YAg₈ (space group I4/mmm), (1 0 1) surface, 7.6-Å-thick slab
functional: DFT (PBEsol)
remark: doubtful
electronic DOS in a window of about ±0.2 eV centered on the Fermi energy: 0.500 states/eV per atom

ScVO₃ (space group R-3), (11-20) surface, 5.1-Å-thick slab
functional: HSE06 hybrid DFT
remark: doubtful
VBM depth below vacuum: 4.73 eV

CrPd₆Ga (space group P4/mmm)
functional: HSE06 hybrid DFT
remark: doubtful: the run may have ended in a false, metastable or unconverged electronic or spin state
electronic DOS in a window of about ±0.4 eV centered on the Fermi energy: 0.572 states/eV per atom
DOS spin polarization near EF: 43.34 %
maximum local spin moment: 3.424 μ_B

Rh₄Ni (space group I4/m)
functional: r2SCAN meta-GGA
mean atomic volume: 13.1 Å^3/atom

InAlSbAs (space group P3m1), (11-20) surface, 8.6-Å-thick slab
functional: HSE06 hybrid DFT
computed bandgap: 1.80 eV

TiNb (space group P4/nmm), (001) surface, 12.8 Å film
functional: DFT (PBEsol)
surface energy: 1.72 J m-2

CaAuBi₂ (space group I4/mmm), (1 0 0) surface, 4.7-Å-thick slab
functional: DFT (PBEsol)
electronic DOS in a window of about ±0.2 eV centered on the Fermi energy: 0.467 states/eV per atom

Co₃NiCu₂ (space group Pm)
functional: MACE-MPA-0 (machine-learned potential)
compression modulus: 173 GPa

Rb2PbTe2 (space group Ibam), neutral Pb vacancy, 30-atom cell, from the pure elements
functional: SCAN+rVV10
remark: doubtful: it includes the strain energy of another functional's geometry
defect formation energy: 0.96 eV

yttrium indium oxide (space group Pnma)
functional: HSE06 hybrid DFT
heat of formation: -2.63 eV atom⁻¹

CsCl-type VRu, Ca-on-vanadium substitution, 25% Ca-doped
functional: PBEsol+DMFT
largest screened d-shell local moment in the paramagnetic phase: 0.318 μ_B
highest instantaneous on-site magnetic moment of the d electrons: 1.889 μ_B

scandium monotelluride (space group P6₃/mmc), Cl-on-Te substitution (site 2 of 2), site fraction 1/16
functional: PET-MAD-S 1.6 (machine-learned potential)
substitutional energy: 0.35 eV